Computed values

At the DFT-LDA level, tetragonal InAlSb2 (P-4m2, #115) ((001) in-plane biaxial strain of -2.25%) shows a min. optical phonon freq. at Γ (imag. as negative) of 42.38 cm⁻¹.

At the EAM (force field) level, Fe7Co4Ni3 (P4mm) shows a min. optical phonon freq. at Γ (imag. as negative) of 61.71 cm⁻¹.

At the PET-OMat-S (machine-learned potential) level, TiMoAl (P3m1) shows a min. optical phonon freq. at Γ (imag. as negative) of -85.77 cm⁻¹.

At the r2SCAN meta-GGA level, hexagonal ThRh2 (P63/mmc, #194) (pressure: 6 GPa) shows a min. optical phonon freq. at Γ (imag. as negative) of 65.62 cm⁻¹.

At the DFT-LDA level, tetragonal InGaAl2N4 (I-4, #82) ([100] axis strained uniaxially by -2.4%) shows a min. optical phonon freq. at Γ (imag. as negative) of 176.9 cm⁻¹, a one-third of the trace of the high-frequency dielectric tensor of 5.498 and a long-wavelength refractive index n_∞ averaged over polarisation directions of 2.345.

According to DFT (PBEsol), orthorhombic Al3P2As (Imm2, #44) ([001] axis strained uniaxially by -0.75%) has a min. optical phonon freq. at Γ (imag. as negative) of 106.0 cm⁻¹ and a one-third of the trace of the high-frequency dielectric tensor of 8.716.

According to DFT (PBE), cubic perovskite potassium niobate ((001) in-plane biaxial strain of +2%) has a min. optical phonon freq. at Γ (imag. as negative) of -321.5 cm⁻¹.

At the DFT (PBE) level, orthorhombic FeTeSe (Pmn21, #31) ([010] axis strained uniaxially by +1.5%) shows a min. optical phonon freq. at Γ (imag. as negative) of 120.7 cm⁻¹.

At the DFT-LDA level, rhombohedral Bi2Te2S (R3m, #160) shows a min. optical phonon freq. at Γ (imag. as negative) of 44.53 cm⁻¹.

According to PW91, 2H-silicon ([1-100] axis strained uniaxially by +1%) has a min. optical phonon freq. at Γ (imag. as negative) of 103.2 cm⁻¹.

At the r2SCAN meta-GGA level, trigonal In6SbAs2P3 (P31m, #157) shows a min. optical phonon freq. at Γ (imag. as negative) of 44.49 cm⁻¹.

At the SevenNet-l3i5 (machine-learned potential) level, hcp cobalt (P63/mmc, #194) shows a min. optical phonon freq. at Γ (imag. as negative) of 128.2 cm⁻¹.

According to PET-OMat-S (machine-learned potential), NaH (Fm-3m) (-1% biaxial strain in the (001) plane) has a min. optical phonon freq. at Γ (imag. as negative) of 427.8 cm⁻¹.

According to DFT (PBEsol), LuScO3 (R3m) (+3% uniaxial strain along [0001], other dimensions held) has a min. optical phonon freq. at Γ (imag. as negative) of 114.0 cm⁻¹.

According to MACE-MPA-0 (machine-learned potential), orthorhombic BaAl2ZrO6 (Imm2, #44) has a min. optical phonon freq. at Γ (imag. as negative) of -204.9 cm⁻¹.

According to SCAN, B3 aluminum antimonide ((001) in-plane biaxial strain of +1%) has a min. optical phonon freq. at Γ (imag. as negative) of 314.9 cm⁻¹.